First-principles data

We ran DFT (r2SCAN) on a Zn atom (bonded to 4 O; 3.83 Å from the defect) at an O vacancy holding one H (charge +1; as H on metal; the missing O was bonded to 3 Ga; nearest metals Ga at 1.7 Å, Ga at 2.0 Å, Ga at 2.7 Å, Zn at 3.2 Å and Zn at 3.2 Å) in amorphous Ga-Zn oxide (Ga:Zn = 1:1) (remark: not checked against measurements; a learned potential made the glass; without the cell's charged background, about 0.2 eV higher per unit of positive charge; with the core hole its sign may differ) and found that its initial-state Zn 1s binding-energy shift (relative to its element's mean in the defect-free film) is 0.08 eV and its initial-state Zn 1s binding-energy shift (relative to the same atom without the defect) is -0.05 eV.
We ran HSE06 on r2SCAN+rVV10 geometries on layered hexagonal (held flat) GaN with B on 16.7% of the cation sites (clamped to the wurtzite phase's (0001) plane at +3% biaxial strain, one quasi-random Ga40B8N48 cell) (remark: not checked against measurements) and found that its energy relative to the wurtzite film is 361.3 meV per formula unit.
When rutile-type TiO₂ with 4 substitutional Ga on the Ti sublattice and 2 vacancies on the O sublattice per 8-formula-unit cell (most stable configuration found, fully relaxed cell, P1 symmetry, parent rutile axes a ≤ b, monodomain response at 0 K and fixed strain) is calculated with DFT (PBEsol) (remark: the same calculation in r2SCAN+rVV10 missed its lab check; the rutile cell is probably only metastable; undoped rutile TiO2 comes out much too soft), the lowest principal static permittivity is 21.9, the middle principal static permittivity is 26.7 and the highest principal static permittivity is 38.6.
We ran r2SCAN-D4//PBE0-D3(BJ) on the gas-phase reaction TiF → Ti + F (remark: a ground state's spin is unsure) and found that its bond dissociation enthalpy at 298 K is 628.4 kJ/mol.
When a vacancy of O next to a vacancy of Si in HfSiO4 (I41/amd) (charge -3, spin 1/2, about Cs symmetry, nucleus: O with 2 Hf at 1.92 to 1.98 Å, 4.51 Å from the atom with the most spin) is calculated with hybrid DFT (HSE06), the isotropic ¹⁷O hyperfine coupling a is -5.08 MHz, the axial ¹⁷O hyperfine coupling b (A∥ = a + 2b) is -2.74 MHz, the quadrupole coupling eQVzz/h of ¹⁷O is 1.61 MHz, the field-gradient asymmetry η is 0.13, the net spin on the atom (in its Voronoi cell) is 0.037 electrons and the net s spin on the atom (in its PAW sphere) is 0.001 electrons.
When gaseous [ZrEt4]2 is calculated with PBE0-D3(BJ), the shortest Zr-C distance (centre to ligand) is 2.233 Å, the longest Zr-C distance (centre to ligand) is 2.986 Å, the intrinsic atomic orbital charge on the central Zr is 1.26 e, the Bader charge on the central Zr is 2.15 e and the distance between the two central atoms is 3.097 Å.
When the reaction N-H* + RuCp2 → N-Ru(C5H5)* + CpH (RuCp2 = bis(cyclopentadienyl)ruthenium) on a-Si₃N₄ surface bearing 4.3 NH₂ groups and 4.3 NH groups per nm² (supercell area 1.16 nm², p_gas = 10 Pa) is calculated with transition-state theory on r2SCAN+rVV10 (remark: not checked against measurements; its edge-sharing tetrahedra may be unusually reactive; one patch of a glass that a learned potential made; the slab has a lower form), the Arrhenius activation energy of desorption of the gaseous product (250 °C) is 0.85 eV, the log10 of the prefactor of desorption of the gaseous product in s⁻¹ (250 °C) is 18.4 and the log10 of the rate constant of desorption of the gaseous product in s⁻¹ (250 °C) is 10.2.
When H2 adsorbed on amorphous SiO₂ with 4.1 OH/nm², functionalized by O-H* + MoOF₄ → O-MoOF₃* + HF (supercell area of 1.45 nm²) is calculated with transition-state theory on optB88-vdW//r2SCAN+rVV10 (remark: not checked against measurements; one patch of a glass that a learned potential made; the slab has a lower form), the Arrhenius activation energy of molecular desorption (250 °C) is 0.06 eV, the log10 of the rate constant of molecular desorption in s⁻¹ (150 °C) is 11.5, the log10 of the rate constant of molecular desorption in s⁻¹ (250 °C) is 11.6, the log10 of the rate constant of molecular desorption in s⁻¹ (350 °C) is 11.7 and the log10 of the rate constant of molecular desorption in s⁻¹ (450 °C) is 11.8.
We ran PBEsol ΔSCF on r2SCAN+rVV10 geometries on a Sn atom (in C6H18N3Sn; bonded to 3 N, and to Ru of the surface) of reacted Sn(NMe2)4 (split into C6H18N3Sn (on Ru) and C2H6N (on Ru)) on Ru(0001) (clean surface) (adsorption density 0.99 nm⁻²) (remark: not checked against measurements; other products may be lower) and found that its core-level Sn 3d5/2 binding-energy shift (relative to Sn bonded to 4 N in gaseous Sn(NMe2)4, after adding the adsorbate-free surface's work function) is -0.66 eV.
When gaseous SnMe2(NH2)2 (name: diamidodimethyltin) is calculated with binary-encounter-Bethe (BEB) theory on Hartree-Fock orbitals with an ωB97M-V threshold (remark: not checked against measurements), the peak total electron-impact ionization cross section is 14.9 Å² and the electron energy at the peak of the ionization cross section is 72 eV.
We ran DFT (r2SCAN) on Clᵢ diffusion in scandium trialuminide (Pm3̄m) (highest-lying saddle configuration for diffusion in 3D, chlorine neighboured by 3 Al and 2 Sc, host aluminum dislodged from lattice sites) (remark: rough, from a coarse k-mesh) and found that its relaxation volume is 32.3 Å³.
When gaseous MoClBr (name: bromochloromolybdenum) is calculated with ωB97M-V//ωB97X-D3(BJ), the change in the cation's energy on relaxing from the neutral's geometry is -0.19 eV and the change in the anion's energy on relaxing from the neutral's geometry is -0.67 eV.
We ran r2SCAN+rVV10 on rescaled r2SCAN geometries on Cl bound to the Ta vacancy in tantalum carbide (Fm3̄m) (Cl surrounded by 5 Ta and 9 C, with matrix C pushed off the regular sites) (remark: not checked against measurements; the small cell strains the interstitial, raising its energy) and found that its binding energy of interstitial Cl to the vacancy (positive if they attract, without zero-point energy) is 4.56 eV and its binding energy of interstitial Cl to the vacancy (positive if they attract, with zero-point energy from r2SCAN) is 4.57 eV.
We ran hybrid DFT (HSE06) on P on O's site in InGaZnO4 (P2/m) (Ga and Zn ordered in rows, charge +2, spin 1/2, on the O site with 2 Ga and 2 Zn at a mean 2.03 Å, about C1 symmetry, nucleus: In with 6 O at 2.06 to 2.38 Å, 3.06 Å from the atom with the most spin) (remark: this charge is never the stable one; the isotropic part lacks core polarization) and found that its principal ¹¹⁵In hyperfine value (smallest in size) is 72.3 MHz, its principal ¹¹⁵In hyperfine value (middle in size) is 73.2 MHz and its principal ¹¹⁵In hyperfine value (largest in size) is 89.8 MHz.
When wurtzite GaN with Zn on 6.25% of the cation sites and Mo on 2.08% of the cation sites (stress-free, one quasi-random Ga44Zn3MoN48 cell) is calculated with r2SCAN+rVV10 (remark: not checked against measurements), the lattice constant a is 3.188 Å and the lattice constant c is 5.183 Å.
When a surface Ti atom (bonded to 5 N, and to F of the adsorbate; level with the adsorbate-free surface's top heavy atom; one of 4 alike) beside the adsorbed product of the step MoF6 → MoF5* + F* on bare TiN(100) (coverage 0.86 per nm²) is calculated with r2SCAN ΔSCF on r2SCAN+rVV10 geometries (remark: its lab check passed, but had no case like this; the program warned about the relaxation's electronic state; may be in another magnetic state; the product may have lower forms; may include a change of magnetic state), the core-level Ti 2p3/2 binding-energy shift (relative to the substrate's own line) is -0.98 eV and the final-state (screening) part of the Ti 2p3/2 shift (relative to the substrate's own line) is -1.41 eV.
When the gas-phase reaction SiCl(CH3)3 + Si(NH2)4 → Si(CH3)3(NH2) + SiCl(NH2)3 (second reactant: a molecular model of an amino group; surface modeled: silicon nitride) is calculated with transition-state theory with Eckart tunneling on ωB97M-V//ωB97X-D3(BJ) (remark: not checked against measurements), the log10 of the reaction probability per collision (100 °C, high-pressure limit) is -16.3, the log10 of the reaction probability per collision (200 °C, high-pressure limit) is -14.2, the log10 of the reaction probability per collision (300 °C, high-pressure limit) is -12.8 and the log10 of the reaction probability per collision (400 °C, high-pressure limit) is -11.8.
We ran r2SCAN ΔSCF on r2SCAN+rVV10 geometries on an O atom (in ClMoO2; bonded to Mo, and to Hf of the surface; one of 2 alike) of reacted MoO2Cl2 (split into ClMoO2 (on Hf and O) and Cl (on Hf)) on non-crystalline HfO₂ carrying 6.7 fluorine atoms per nm² of surface (adsorption density 0.84 nm⁻²) (remark: not checked against measurements; one small patch, and a learned potential made the glass; the surface is metastable, as it has a lower form; other products may be lower) and found that its core-level O 1s binding-energy shift (relative to O bonded to Mo in gaseous MoO2Cl2) is -1.28 eV, its initial-state part of the O 1s shift (relative to O bonded to Mo in gaseous MoO2Cl2) is 0.07 eV and its final-state (screening) part of the O 1s shift (relative to O bonded to Mo in gaseous MoO2Cl2) is -1.35 eV.
When complex of Cr_W and a nearby H adatom in unsupported monolayer 2H-WSe₂ is calculated with rev-vdW-DF2 (remark: the same atoms are lower as another defect; its spin or shape changed in this method; such values missed their lab check), the transition level above valence band (+1/0) is 0.08 eV, the transition level below conduction band (+1/0) is 1.52 eV, the transition level relative to the vacuum level (+1/0) is -5.24 eV, the transition level above valence band (0/-1) is 1.47 eV, the transition level below conduction band (0/-1) is 0.13 eV and the transition level relative to the vacuum level (0/-1) is -3.85 eV.
We ran B2GP-PLYP-D3(BJ)//ωB97X-D3(BJ) on gaseous GaMe(CF3) (name: methyl(trifluoromethyl)gallium) (remark: not checked against measurements) and found that its vertical ionization energy is 8.15 eV, its adiabatic ionization energy is 6.98 eV, its vertical electron affinity is 1.31 eV, its adiabatic electron affinity is 1.84 eV and its anion vertical detachment energy is 2.24 eV.
We ran DD-PBE0 + transition-state theory with r2SCAN prefactors on missing oxygen atom in amorphous Ga-Zn oxide with an Ga-to-Zn atomic ratio of 5:1 (174-atom supercell, sample 8) (remark: a learned potential made the glass; not checked against measurements) and found that its log10 of the defect's diffusivity in cm²/s (at 100 °C, Fermi level at the conduction band minimum, with trapping at charge 0) is -46.1, its log10 of the defect's diffusivity in cm²/s (at 200 °C, Fermi level at the conduction band minimum, with trapping at charge 0) is -36.7, its log10 of the defect's diffusivity in cm²/s (at 300 °C, Fermi level at the conduction band minimum, with trapping at charge 0) is -30.5 and its log10 of the defect's diffusivity in cm²/s (at 400 °C, Fermi level at the conduction band minimum, with trapping at charge 0) is -26.1.
We ran rev-vdW-DF2 on an ordered monolayer of the sulfonic acid C12H26O3S (R-SO3H → RSO3* + ½ H2, R = dodecyl) on unmodified copper (100) (4.51 × 10¹⁴ molecules/cm², 2 per cell) (remark: this kind of calculation missed its lab check) and found that its monolayer thickness (from the uncoated surface's top atom to the molecules', not counting H) is 15.4 Å.
We ran r2SCAN+rVV10//rev-vdW-DF2 on the reaction SiI2CH2CHCH2* → CH2CHCH2* + SiI2* on Si-terminated IrSi(011) (axes b < a < c) (remark: not checked against measurements) and found that its reaction energy (each species adsorbed separately) is -0.48 eV.
We ran HSE06-D3(BJ)//r2SCAN+rVV10 on the reaction SiHCl3(g) + H* → SiHCl2* + HCl(g) (exchange with a surface group; the two bonds swap partners) at a surface Si atom on hydrogen-terminated Si(111) surface (simulation cell of area 1.15 nm²) (remark: not checked against measurements) and found that its adsorption energy before reaction (negative if bound) is -0.37 eV, its reaction energy (from the separated reactants to the separated products) is 0.33 eV, its reaction energy (from the separated reactants to the adsorbed products, before desorption) is 0.10 eV and its desorption energy of the gaseous product is 0.23 eV.
When the Σ9 (111)/(-1-15)[1-10] asymmetric tilt grain boundary in fluorite NiSi2 is calculated with LAK + Landauer transport (remark: the same calculation in r2SCAN missed its lab check on pure metals' clean boundaries; a lower structure may exist), the specific resistance is 6.04 fΩ m², the mean electron reflection probability (incident from the (111) grain) is 77.1 %, the mean electron reflection probability (incident from the (-1-15) grain) is 75.1 % and the Landauer conductance per area is 0.1260 ×10¹⁵ S/m².
We ran DFT-LDA on ZnO:Se (wurtzite, 8.33% of anion sites substituted) (Zn₄₈O₄₄Se₄ periodic cell, no epitaxial constraint, relaxed lattice, free of domain walls) (remark: not checked against measurements) and found that its piezoelectric constant e33 is 1.29 C/m², its piezoelectric constant e31 is -0.60 C/m², its piezoelectric constant e15 is -0.49 C/m² and its piezoelectric constant e31,f of a clamped film is -1.23 C/m².
When the Σ7 (321)[-111] symmetric tilt grain boundary in CsCl-type IrAl is calculated with DFT (PBEsol) (remark: not checked against measurements), the work of separation is 3.71 J/m².
When CCHCHCHCHCC* + O* -> CCCHCHCHCC* + OH* on Mo (110) is calculated with optB88-vdW//rev-vdW-DF2 (remark: the same calculation in rev-vdW-DF2 missed its lab check), the activation barrier from the separately adsorbed reactants is 2.08 eV.
We ran LAK on r2SCAN geometries on a Zn atom (neighbours O at 1.87, 1.99, 2.02 and 2.03 Å; nearest metal Zn at 2.95 Å; 4.84 Å from the defect) at an O vacancy holding one H (charge 0; as H on metal; the missing O was bonded to 2 Ga and 1 Zn; nearest metals In at 1.9 Å, Zn at 2.2 Å, Ga at 2.7 Å, In at 3.0 Å and Ga at 3.1 Å) in amorphous indium gallium zinc oxide with an atomic ratio of In:Ga:Zn = 1:1:2 (remark: a learned potential made the glass; it may ionize in a larger cell; this form is never the stable one in HSE06) and found that its net s spin on the atom (in its PAW sphere) is 0.004 electrons, its net p spin on the atom (in its PAW sphere) is 0.003 electrons and its net d spin on the atom (in its PAW sphere) is 0.003 electrons.
We ran DFT (r2SCAN) on an O atom (bonded to 2 In and 1 Ga; to 3 In and 1 Ga without the defect; 2.05 Å from the defect) at an O vacancy (charge 0; the missing O was bonded to 4 In; nearest metals In at 1.9 Å, In at 2.1 Å, In at 2.3 Å, In at 3.0 Å and Ga at 3.2 Å) in non-crystalline In-Ga oxide of metal composition In:Ga = 3:1 (remark: such values missed their lab check; a learned potential made the glass; it may ionize in a larger cell) and found that its quadrupole coupling C_Q of ¹⁷O is 3.26 MHz and its field-gradient asymmetry η is 0.37.
We ran HSE06 on r2SCAN geometries on an O atom (bonded to 3 In and 1 Zn; 3.30 Å from the defect) at an O vacancy (charge +2; the missing O was bonded to 2 In, 1 Ga and 1 Zn; nearest metals Zn at 2.2 Å, Ga at 2.4 Å, In at 2.4 Å, In at 2.6 Å and Zn at 3.5 Å) in amorphous indium gallium zinc oxide with an atomic ratio of In:Ga:Zn = 2:1:1 (remark: such values missed their lab check; a learned potential made the glass) and found that its quadrupole coupling C_Q of ¹⁷O is -2.41 MHz.
We ran r2SCAN+rVV10 on initially bare MgO(100), after replacing 5.7 O per nm² by 2 Br each (1.41 nm² cell) (remark: a rebuilt layer, which a real surface needn't reach) and found that its mean Bader charge before the modification (lifted surface Mg bonded to 4 Br of the added atoms) is 1.74 e, its mean Bader charge after the modification (lifted surface Mg bonded to 4 Br of the added atoms) is 1.70 e, its mean length of the intact back bonds to O before the modification (lifted surface Mg bonded to 4 Br of the added atoms) is 2.098 Å and its mean length of the intact back bonds to O after the modification (lifted surface Mg bonded to 4 Br of the added atoms) is 1.984 Å.